According to r2SCAN with HSE06 band edges, the P interstitial in β-silicon nitride (remark: a lower state may be missing; such peaks were too low in GaN) has a PL peak position for radiative hole capture by the -1 charge state of 2.43 eV.
According to r2SCAN with HSE06 band edges + a polaron self-interaction correction, F on O's site in HfZrO4 in P-1 (an ordered alloy, on the 2i site with 1 Hf + 2 Zr + 1 O neighbours at a mean 2.20 Å) (remark: such peaks were too low in GaN; this method missed its lab check on levels) has a PL peak position for radiative hole capture by the 0 charge state of 4.18 eV.
At the r2SCAN with HSE06 band edges level, a substitutional Mn impurity at the Hf site in ferroelectric orthorhombic hafnia (remark: such peaks were too low in GaN; this method missed its lab check on levels) shows a peak photon energy emitted if electron capture by the -1 charge state is radiative of 1.69 eV.
According to r2SCAN with HSE06 band edges, Mo on Al's site in zinc-blende AlP in F-43m (remark: such peaks were too low in GaN) has a PL peak position for radiative hole capture by the 0 charge state of 1.37 eV.
At the r2SCAN with HSE06 band edges level, As on B's site in Al7BN8 in Cm (an ordered alloy) (remark: such peaks were too low in GaN) shows a peak photon energy emitted if electron capture by the +1 charge state is radiative of 1.33 eV.
At the r2SCAN with HSE06 band edges level, Ni on Zr's site in monoclinic ZrO2 in P21/c (remark: such peaks were too low in GaN; this method missed its lab check on levels) shows a peak photon energy emitted if electron capture by the -1 charge state is radiative of 2.31 eV.
At the r2SCAN with HSE06 band edges + a polaron self-interaction correction level, a substitutional Ta impurity at the Si site in 4H-silicon carbide (substitutional site 2a, coordination number 4 with C ligands, mean bond length at the site 1.88 Å) (remark: such peaks were too low in GaN) shows a PL peak position for radiative hole capture by the 0 charge state of 2.00 eV.
At the r2SCAN with HSE06 band edges level, Cl on F's site in CaF2 in Fm-3m (remark: the carriers may be the host's own; a charge may not be stable; such peaks were too low in GaN) shows a peak photon energy emitted if electron capture by the +1 charge state is radiative of 5.78 eV.
At the r2SCAN with HSE06 band edges level, a substitutional In impurity at the Pb site in tetragonal PTO in P4mm (remark: such peaks were too low in GaN; this method missed its lab check on levels) shows a PL peak position for radiative hole capture by the -1 charge state of 0.87 eV.